Calculated properties

## adsorbate-free TiN(100), ordered monolayer of the amine C12H27N (R-NH2 → RNH2*, R = dodecyl), 3.74 molecules per nm², 1 per cell
r²SCAN+rVV10 on rev-vdW-DF2 geometries results
remark: this kind of calculation missed its lab check; such changes were mostly too negative
work function shift relative to the uncoated surface: -1.60 eV

## pristine m-HfO2(-111), ordered monolayer of the thiol C11H24OS (R-SH → RS* + H*, R = 11-hydroxyundecyl, H* on a surface anion), 4.58 molecules per nm², 2 per cell
optB88-vdW on rev-vdW-DF2 geometries results
remark: this kind of calculation missed its lab check; such changes were mostly too negative; protons moved, so the layer isn't quite the equation's product
work function shift ΔΦ on coating (vacuum-level step, excluding band bending): 0.52 eV